DFT results

## KMnAs [P4/nmm]
DFT (r2SCAN) results
density: 3.78 g/cm³
cohesive energy: 3.01 eV/atom

## indium aluminum tin oxide InAlSnO4 [C2/m, monoclinic]
r2SCAN+rVV10 results
calculated band gap: 2.05 eV

## BaCr4O6 [P4/mmm]
DFT (r2SCAN) results
bulk modulus: 168 GPa

## gallium bromide Ga3Br5 [I41/acd, tetragonal]
r2SCAN+rVV10 results
calculated band gap: 2.85 eV

## Ca8La4Ni3Ti6N18 [C2/m], double counting: fixed, bands: pbesol, kelvin: 600
PBEsol+DMFT at 600 K with a fixed double counting results
magnetic ions' share of the states at the poorer edge of the gap by DMFT, taken as 0 if there is no gap or a wide band sets it: 0.00 %

## hafnium titanium carbide HfTiC2 [R-3m, rhombohedral]
DFT (r2SCAN) results
magnetic moment: 0.00 μB/atom

## Cs2Ge4S10Zn [I-4, tetragonal]
hybrid DFT (HSE06) results
formation energy: -0.74 eV/atom

## ErZrSbO5 [Pca21]
r2SCAN+rVV10 results
remark: 4f moments left out
magnetic moment: 0.00 μB/atom

## ZrTi2Co [P4/mmm]
DFT (r2SCAN) results
density: 6.15 g/cm³
energy above competing phases: 65 meV/atom
cohesive energy: 5.09 eV/atom
states at Fermi level: 0.91 per eV per atom

## magnesium boride MgB4 [Pnma, orthorhombic]
diffusion Monte Carlo on cohesion (with LDA's fixed nodes, against r2SCAN) results
correction by diffusion Monte Carlo to the cohesive energy: -0.18 eV per atom

## AlN9 [R-3, rhombohedral]
DFT (r2SCAN) results
bulk modulus: 12 GPa

## ruthenium boride RuB4 [P42/nmc, tetragonal]
hybrid DFT (HSE06) results
calculated least direct gap: 2.51 eV
calculated band gap with spin-orbit coupling: 2.38 eV